First-principles data

Formula, Space group, System, experimental value, Functional, Remark, Result
cotunnite-type calcium fluoride(010), -, 3.6 Å slab, "CaF2 (fluorite, Fm-3m): surface energy = 0.45 J/m² (controlled cleavage)", r²SCAN, -, surface energy 0.4 J/m²
ScInO3 (scandium indium oxide), "R-3, rhombohedral", "(10-11) surface, 13.2 Å slab", -, HSE06, -, ionization potential 7.0 eV
ordered InAs0.5Sb0.5, "P3m1, trigonal", "neutral native In interstitial, pure-element reservoirs, 36-atom supercell", -, LDA, doubtful: it includes the strain energy of another functional's geometry, defect formation energy 0.9 eV
wurtzite indium nitride(10-10), -, 6.2 Å slab, InN (P63mc): electron affinity = 5.8 eV (approximate), rSCAN, -, electron affinity 4.7 eV
In6Ga4P6Sb3As, Pm, -, -, PBE, -, energy of formation -0.2 eV per atom
In6TeSSe4, "Cm, monoclinic", "two-dimensional (2D) nanosheet, 1 monolayer", -, HSE06@PBE, -, calculated band gap 1.8 eV
Sc2GaAlN4, P3m1, -, -, PBE, -, calculated band gap 2.8 eV
TiO2 (titanium dioxide), "Pnma, orthorhombic", "(001) surface, 4.5 Å slab", "TiO2 (rutile, P42/mnm): mean surface energy = 2.2 J/m² (anhydrous surface)", r²SCAN, -, surface energy 0.8 J/m²